Calculated properties

Nb2TiGe6 [C222], neutral Ge vacancy (V_Ge) (next to 5 Ge, 4 Nb and 1 Ti), 36-atom supercell, elemental reference states / BLYP (remark: doubtful: it includes the strain energy of another functional's geometry) / formation energy E_f: 0.6 eV
V3W3Ge2 [R32], (10-10) surface, 7.9 Å film / vdW-DF3-opt2 / calculated energy band gap: 0.0 eV
In8GaSn6 [R-3], Cd substituting for In (13-fold site), 1 in 16 / HSE / N(E) within ~0.4 eV of EF: 0.401 states/eV per atom
Pt3Hf2Mg2 [R3m], substitutional Cd impurity at the Mg site (Cd_Mg) (13-fold site), site fraction 1/8 / r2SCAN-L (remark: doubtful: it includes the strain energy of another functional's geometry) / substitutional energy: 0.8 eV